| compound | symmetry | system | method | remark | result | experiment |
|---|---|---|---|---|---|---|
| Rh3W | P63/mmc, #194 | Ir substituting for Rh, site fraction 1/18 | GGA-PBEsol | - | substitution energy E_sub -0.1 eV | - |
| BiAl3O6 | C2 | - | GGA-PBEsol | - | ρ 4.636 g/cm³; avg. NN distance r_NN 1.775 Å; lattice parameter along the a axis 9.119 Å; b 4.496 Å; c-axis length 6.912 Å; interaxial angle β in the conventional cell 102.7 deg | - |
| LiAgGa2S4 | I-4 | - | PET-OMAD-S+D3(BJ) (machine-learned potential) | - | V/N 20 Å^3/atom | - |
| SnLa5Ge2 | Fmmm, #69 | neutral vacancy on the Sn sublattice, 32-atom simulation cell, with respect to the elemental phases | PET-OMat-S (machine-learned potential) | - | E_form 3.1 eV | - |
| alpha-P3N5 | C2/c | Si substituting for N (site 3 of 3), 1 in 30 | LDA | - | theoretical widest DOS gap near the Fermi level E_F 2.428 eV; theoretical energy gap between occupied and unoccupied states 0.496 eV | P3N5 (amorphous): optical gap 5.1 eV (film, approximate value) |
| Sc2CsF7 | Cmmm, #65 | neutral interstitial F, 30-atom simulation cell, with respect to the elemental phases | LDA | doubtful: it includes the strain energy of another functional's geometry | E_form 0.3 eV | - |
| Ag4AlGa3Se8 | P1 | - | r²SCAN+SOC | - | m_e* 0.12 m_0 | - |
| ZnBr2 | - | neutral Zn-on-Br antisite in a sheet, calculated in a cell of 36 atoms | r²SCAN | doubtful | electron affinity 4.4 eV | - |